DFT results

LDA gives a neutral C vacancy (site 2 of 3) in Zr4WC5 (R-3m) (30-atom cell, from the pure elements) (remark: doubtful: it includes the strain energy of another functional's geometry) a defect formation energy of 1.18 eV.